Calculated properties

formula; space group; system; method; remark; result
freestanding (1̄11)-oriented monoclinic ZrO₂ (P21/c) thin film with a thickness of 6 cation layers; -; bare surfaces, 1 Ce at Zr sites per 44 Å² cell, dopants in the central layers, away from both surfaces; r²SCAN on r²SCAN+rVV10 geometries; not checked against measurements; "dopant solution energy per Ce atom, fluorite CeO₂ consumed and monoclinic ZrO₂ released 0.843 eV per Ce; absolute change in vacuum-level offset upon doping 0.06 eV"
gaseous MnCp(CO)(NCMe); -; name: (acetonitrile)(carbonyl)(cyclopentadienyl)manganese; ωB97M-V//ωB97X-D3(BJ); "not checked against measurements; a ground state's spin is unsure"; "vertical ionization potential 5.73 eV; IE_ad 5.11 eV"
OH-terminated α-cristobalite SiO₂(101), 4.9 single SiOH/nm²; -; "reaction O-Fe(iPr-amd)* + NH3 → O-Fe(NH2)* + HiPr-amd (co-reactant's ligand exchange; following O-H* + Fe(iPr-amd)2 → O-Fe(iPr-amd)* + HiPr-amd; the grafted Fe is bonded to one O and one OH of the surface; iPr-amd = N,N'-diisopropylacetamidinato), A = 1.63 nm² per surface cell"; r²SCAN+rVV10; -; "d(H–N) at the TS (bond formed) 1.23 Å; d(Fe–N) at the TS (bond formed) 2.00 Å; TS bond length of the N–H bond that is cleaved 1.38 Å; R(Fe-N) in the transition-state geometry, shorter of the two bonds broken 2.06 Å; transition-state interatomic distance of the Fe–N bond broken in the reaction, larger of two values 2.77 Å; lower bound on ν_imag at the transition state 964 cm⁻¹"
gaseous ZnMe(vinyl); -; name: methyl(vinyl)zinc; binary-encounter-Bethe (BEB) theory on G0W0 levels//ωB97X-D3(BJ); not checked against measurements; electron impact energy at maximum σ_ion 78 eV
capacitor stack at 0 V (film: wurtzite Zn₀.₆₇Mg₀.₃₃O (0001), both electrodes: Zr (0001)); -; 8 cation planes thick, ordered alloy with zigzag chains of the rarer cation, hcp Zr strained to fit the film, single domain, at the interface that the polarization points toward; r²SCAN+rVV10; "not checked against measurements; an interface reacted; the film reconstructed here"; "2D density of O(film)···Zr(electrode) close contacts 55.1 per nm²; closest O(film)···Zr(electrode) contact 2.07 Å; average O(film)–Zr(electrode) contact distance 2.26 Å; 2D density of Zn(film)···Zr(electrode) close contacts 22.0 per nm²; closest Zn(film)···Zr(electrode) contact 2.78 Å; average Zn(film)–Zr(electrode) contact distance 2.93 Å"
beta-Ga₂O₃; No. 12; C_O-Hᵢ complex, O sublattice position coordinated by 3 Ga atoms, mean separation 1.91 Å, total spin magnetization 1 μB (charge state +2), 0 μB (charge state +1), metastable state of the +1 defect; DD-r²SCAN; "it has rearranged away from the named sites; one charge is never the lowest (negative U)"; "E(2+/1+) - E_VBM 2.77 eV; E_CBM - E(2+/1+) 2.77 eV"
pristine Pt(111); -; ordered monolayer of C6H6O (R-OH → RO* + ½ H2, R = phenyl), 5 molecules per square nanometre, with 2 in the computational cell; r²SCAN+rVV10 on rev-vdW-DF2 geometries; "this kind of calculation missed its lab check; such changes were mostly too negative"; ΔΦ -1.64 eV
Ge(111) surface with each topmost Ge atom bonded to one H atom; -; etch step (*Ge)SiH3 → *GeH + SiH2(g) (SiH2 leaving), simulation cell of 1.25 nm²; HSE06-D3(BJ)//r²SCAN+rVV10; r2SCAN+rVV10 missed its lab check on desorption; reaction energy for infinitely separated products 3.17 eV
InGaZnO₄ (amorphous, low density, 5.24 g/cm³); -; "In atom (neighbours O at 2.08, 2.08 and 2.20 Å; nearest metal Zn at 3.04 Å; 4.01 Å from the defect) with the most spin in its sphere at an O vacancy holding one H (charge 0; as H on metal; the missing O was bonded to 2 Ga and 1 Zn; nearest metals Zn at 1.8 Å, Ga at 2.0 Å, Ga at 2.8 Å, Ga at 3.7 Å and Ga at 4.0 Å)"; HSE06 on r²SCAN geometries; "not checked against measurements; a learned potential made the glass; this method's Ga and In couplings were 30 to 70% too small in two measured radicals; the isotropic part lacks core polarization; this form is never the stable one in HSE06"; "isotropic hyperfine constant A_iso of ¹¹⁵In 6835 MHz; principal ¹¹⁵In hyperfine coupling constant of least magnitude 6740 MHz; second-strongest principal hyperfine coupling to the indium-115 nucleus 6740 MHz; largest-magnitude eigenvalue of the In-115 hyperfine matrix 7025 MHz"
polar orthorhombic (Pca21) HfO2 with Sr on 3.12% of the cation sites and Ta on 6.25% of the cation sites; -; stress-free, one quasi-random Hf29Ta2SrO64 cell, uniform polarization reversal through the tetragonal structure; DFT (LDA); not checked against measurements; "ferroelectric switching energy barrier 66.0 meV per formula unit; reaction energy of polarization switching, E_final − E_initial, without dopant rearrangement -5.5 meV per formula unit; Ps = ΔP/2 along the c axis 56.7 μC/cm2"
B at a subsurface interstitial site of the Al/Co-terminated CoAl(110) surface; -; B in its lowest-energy position at depths up to 2.15 Å, 1.5 atoms nm⁻²; RPBE on rescaled rev-vdW-DF2 geometries; "the same calculation in rev-vdW-DF2 missed its lab check on pure metals; run without spin, though it may be magnetic; a host atom moved far off its site"; "solution energy of boron with respect to gaseous BH₃ less 3/2 H₂ (exothermic negative) -0.12 eV; energy relative to adsorbed B 0.57 eV"
interstitial O in amorphous In2O3; -; at a site where it rests at charge 0 as a peroxide ion, with O bonded to In at 2.21 Å, In at 2.42 Å, and O bonded to In at 2.25 Å, In at 2.32 Å, In at 2.56 Å; HSE06 (relaxed in HSE06); "a learned potential made the glass; not checked against measurements, and a related check on crystals missed; one site in one model"; "E_CBM - E(0/1-) 0.70 eV; E_CBM - E(1-/2-) 1.03 eV; E(0/2-) - E_VBM 1.09 eV; E(0/1-) - E_VBM 1.25 eV; E(1-/2-) - E_VBM 0.92 eV"